1. hydroxylated α-cristobalite SiO₂(101) (single silanols, 4.9 OH/nm²), band of the O-H stretch of weakly hydrogen-bonded OH bonded to Si (the lower in wavenumber of 2 such; one mode per cell) at the reacting site before the step O-SiMe3* + MoO2Cl2 → O-MoO2Cl* + SiMe3Cl (earlier: SiMe3(NMe2) binds at O-H and loses NMe2 as HNMe2), 1.6 nm² cell: rev-vdW-DF2 (remark: such values missed their lab check in r2SCAN+rVV10) harmonic wavenumber 3542 cm-1